Within hybrid DFT (HSE06), an Au-for-Ga substitution in zincblende GaAs (charge +1, spin 3/2, about C3v symmetry, nucleus: As with 4 Ga at 2.45 to 2.46 Å, 6.17 Å from the atom with the most spin, mean of 3 alike) (remark: the ground state is unsure) is found to have a ⁷⁵As nuclear quadrupole coupling constant of 11.4 MHz, a η_Q of 0.55, a net unpaired spin inside the atomic Voronoi polyhedron of 0.039 electrons, a l = 0 projected spin population in the atom's PAW sphere of 0.002 electrons and a p-orbital spin population in the atom's PAW sphere of 0.022 electrons.